self-trapped holes (peroxide, charge state +2) in amorphous In-Zn-O (In:Zn = 1:3), localized within a few Å of an O site at the valence band maximum, originally coordinated by two Zn (1.93, 2.03 Å) and one In (2.09 Å), Fermi level at the CBM, referenced to the pristine film by r²SCAN (remark: a learned potential made the glass; not checked against measurements, and a related check on crystals missed; one site in one model) => E_form, charge state +2 1.23 eV
Ni(CH3CH(CH2)NC(CH3)NCH(CH3)CH3)(ads) on NiAl(110) (Al/Ni-terminated) by optB88-vdW//rev-vdW-DF2 (remark: the same calculation in rev-vdW-DF2 missed its lab check) => formation energy ΔEf with respect to solid nickel and gaseous CH4, NH3 and H2 6.65 eV